DFT results

Calculations on Ti₄CAs₂N in P3̄m1 with PBEsol (remark: without LO-TO splitting) yield a top zone-centre optical mode of 611 cm⁻¹. With LDA, we obtain for Pd₃In in Pm3̄m (remark: without LO-TO splitting) a top zone-centre optical mode of 213 cm⁻¹. Calculations on Zn₄Br₇Cl in Fmm2 with r2SCAN+D3(BJ) yield a Γ-point frequency of the computational cell's topmost phonon branch of 271.6 cm⁻¹ and a ΔH_mix relative to ZnCl₂ (P42/nmc) and ZnBr₂ (P42/nmc) of 1.733 meV/atom. With HSE06, we obtain for Mg₃Hg₃Se₂S₄ in Cm (at the lattice parameters of Cd₃Hg₃Se₂S₄) (remark: without LO-TO splitting) a top zone-centre optical mode of 319 cm⁻¹. Calculations on InGa₂AlSb₄ in I4̄ with PET-MAD-S 1.6 (machine-learned potential) yield an elastic stiffness constant C44 of 33.15 GPa, a νH of 0.271, a Vickers hardness predicted by an empirical model of 3.820 GPa, a longitudinal acoustic velocity (polycrystalline average) of 3.924 km s⁻¹, an isotropic aggregate VS of 2.199 km s⁻¹ and a θD^el of 233.3 K. Calculations on CsNaTa2O6 in Fm-3m with PBEsol yield a lowest zone-center optical phonon frequency (negative if imaginary) of -106.4 cm⁻¹, an average ε∞ of 5.858, a mean long-wavelength refractive index of 2.420 and a birefringence (ne − no) of 0.000. With r2SCAN, we obtain for Cs₂InBr₅ in P4/mmm an enthalpy of formation of -1.70 eV/atom. With PBEsol, we obtain for TaRhNi₂ in P4/mmm a bulk resistivity × MFP, directional mean of 36.11 10⁻¹⁶ Ω m², an ab-plane ρ × λ of 35.66 10⁻¹⁶ Ω m², a ρλ along the c-axis of 37.05 10⁻¹⁶ Ω m², a νH of 0.289, a longitudinal acoustic velocity (polycrystalline average) of 5.732 km s⁻¹ and an isotropic aggregate VS of 3.125 km s⁻¹. Calculations on silicon carbide in P4₂/mnm with PBEsol yield an enthalpy of formation of -0.19 eV/atom. In experiments on SiC (phase not stated), the formation enthalpy is -65.3 kJ/mol (298 K, marked uncertain). With LDA, we obtain for Sn₃Se₄Te₂ in P3̄m1 (at the lattice parameters of Pt₃Se₄Te₂) (remark: doubtful: it relaxed to a cell whose proportions differ from the given one's by over 8%) a mean density of states in a window of roughly ±0.2 eV centred on EF of 0.343 states/eV per atom. With LDA, we obtain for Sc₂GeSe₄ in C2/m (remark: doubtful: the gap is so narrow that the bands may be inverted) an orientationally averaged effective hole mass (harmonic average) of 0.452 m_0. With LDA, we obtain for TiSi4C5 in I-4 a calculated minimum direct band gap of 1.889 eV.